We ran HISS on the nitrogen–gold complex (N_Si–Au_Si) in diamond cubic Si (net spin 1 μB at charge +1 and 2 μB at charge 0) (remark: the spin is unsure; such barriers missed their lab check, and real ones can be far lower) and found that its Marcus-theory energy barrier to electron capture, initial charge +1 is 1.91 eV and its activation barrier for capture of a hole at charge 0, Marcus model is 0.03 eV.